Simulation summary

crystal & symmetry & system & method & remark & result \\
\hline
Ir substituting for one Rh atom at a depth of 0.2 Å in Al/Rh-terminated RhAl(110) & - & - & RPBE on rescaled rev-vdW-DF2 geometries & the same calculation in rev-vdW-DF2 missed its lab check on pure metals; reference state: run without spin, though it may be magnetic & energy of the impurity at this site relative to the same kind of site 4.3 Å deep (negative means more stable here) -0.01 eV \\
Ag substituting for one Al atom in the outermost atomic layer of Al-terminated NiAl(100) & - & - & rev-vdW-DF2 & this method missed its lab check on pure metals & energy of the impurity at this site relative to the same kind of site 5.7 Å deep (negative means more stable here) -1.58 eV \\
AlN (aluminum nitride) & F-43m & bismuth replacing nitrogen at the intrinsic stacking fault on the (111) plane, charge state 0 & HSE06 on r2SCAN geometries (VASP) & not checked against measurements & segregation energy at the site closest to the fault plane (negative = bound) 0.359 eV; minimum segregation energy among sites near the fault, negative if attractive -0.165 eV \\
one zirconium atom incorporated on the iridium sublattice of IrSi at 0.8 Å below the silicon-terminated (011) face & - & axes chosen so that b < a < c & BEEF-vdW on rescaled rev-vdW-DF2 geometries & the same calculation in rev-vdW-DF2 missed its lab check on pure metals; reference state: a whole plane shifted sideways, so it may depend on the slab's size & energy of the impurity at this site relative to the same kind of site 3.5 Å deep (negative means more stable here) -0.07 eV \\
SiC & P6₃mc & interstitial Na at the (5,3) triple Shockley stacking fault on the (0001) plane, 4H polytype, Zhdanov symbol read towards the Si-terminated face, charge state q = +1 & PBEsol on rescaled r2SCAN geometries (VASP) & not checked against measurements; uncertain by about 0.01 eV from the potential step across the fault & fault segregation energy, minimum-energy site near the middle of the polar fault, negative for attraction, relative to the guest's lower-energy side 0.189 eV \\
Sc in place of one Si atom 2.1 Å below the Sc-terminated ScSi(010) surface & - & axes c < a < b, Sc relaxes off the site & RPBE on rescaled rev-vdW-DF2 geometries & the same calculation in rev-vdW-DF2 missed its lab check on pure metals; a host atom moved far off its site; reference state: run without spin, though it may be magnetic & energy of the impurity at this site relative to the same kind of site 5.4 Å deep (negative means more stable here) -0.30 eV \\
Pt & Fm-3m & Nb substituting for Pt at the (111) coherent twin boundary & RPBE on r2SCAN geometries & not checked against measurements; the reference site may not be converged & segregation energy at the site closest to the fault plane (negative = bound) -0.044 eV \\
ZrN & Fm-3m & Ga on Zr's site at the coherent twin boundary through the cations on (111) & r²SCAN & not checked against measurements & segregation energy at the site closest to the fault plane (negative = bound) 0.942 eV; minimum segregation energy among sites near the fault, negative if attractive -0.094 eV; Δγ per 1% of sites (dilute random solution estimate) 10.9 mJ/m² \\
CdSe (cadmium selenide) & P6₃mc & silver on a cadmium site at an I2-type (0001) stacking fault, charge state -1 & r2SCAN (VASP) & not checked against measurements; uncertain by about 0.01 eV from the potential step across the fault & dopant segregation energy at the site closest to the fault plane, taken from the side of the polar fault with the lower dopant energy, negative values meaning segregation is favored 0.011 eV; minimum segregation energy over sites near the planar fault, for the side of the polar fault on which the defect has the lower energy, negative if bound to the fault -0.004 eV \\
Au & Fm-3m & interstitial O at the intrinsic stacking fault on (111) & PBEsol on rescaled r2SCAN geometries (VASP) & not checked against measurements & ΔE_seg, most favourable site in the fault, negative values favouring segregation -0.002 eV \\
Ir incorporated at one Si lattice site in the surface plane of CoSi(100) with mixed Co–Si termination & - & - & r2SCAN+rVV10 on rescaled rev-vdW-DF2 geometries & the same calculation in rev-vdW-DF2 missed its lab check on pure metals; the slab may have a lower magnetic state & energy of the impurity at this site relative to the same kind of site 4.4 Å deep (negative means more stable here) -0.61 eV \\
Zr & P6₃/mmc & molybdenum on a zirconium site at an I2-type (0001) stacking fault & PBEsol on r2SCAN geometries & not checked against measurements; a lower structure may be missing & segregation energy at the site closest to the fault plane (negative = bound) -0.046 eV; minimum segregation energy among sites near the fault, negative if attractive -0.196 eV \\
Mg on one N site 2.4 Å below the N-terminated ε-TaN(10-11) surface & - & Mg moves off-site on relaxation & RPBE on rescaled rev-vdW-DF2 geometries & the same calculation in rev-vdW-DF2 missed its lab check on pure metals; metastable, as the impurity lies over 1 eV lower away from the site; reference state: metastable, as a structure with a displaced host atom lies over 1 eV lower & energy of the impurity at this site relative to the same kind of site 4.8 Å deep (negative means more stable here) -1.69 eV \\
Ru-Al compound RuAl & Pm-3m & substitutional V on the Ru sublattice at an anti-phase boundary on (110), R = 1/2[1-11], after in-plane sliding away from the ideal structure & r²SCAN & not checked against measurements; the guest's magnetic state differs between sites & segregation energy at the site closest to the fault plane (negative = bound) -0.173 eV \\
GaN (gallium nitride) & P6₃mc & Mn_Ga at the ESF on the (0001) plane, charge state -1 & r²SCAN & not checked against measurements & dopant segregation energy at the site closest to the fault plane, taken from the side of the polar fault with the lower dopant energy, negative values meaning segregation is favored 0.157 eV; minimum segregation energy over sites near the planar fault, for the side of the polar fault on which the defect has the lower energy, negative if bound to the fault 0.000 eV \\
Ge & Fd-3m & O substituting for Ge at the (111) coherent twin boundary, charge state 0 & r²SCAN & not checked against measurements & segregation energy at the site closest to the fault plane (negative = bound) -0.044 eV; minimum segregation energy among sites near the fault, negative if attractive -0.084 eV; Δγ per 1% of sites (dilute random solution estimate) -3.3 mJ/m² \\